D022 Al₃Hf, D022 structure
functional: r2SCAN+SOC + Boltzmann transport
remark: the same calculation in r2SCAN missed its lab check
phonon-limited resistivity at 673 K (along a): 23.0 μΩ cm
phonon-limited resistivity at 673 K (along c): 25.0 μΩ cm
phonon-limited resistivity at 673 K (averaged over directions): 23.6 μΩ cm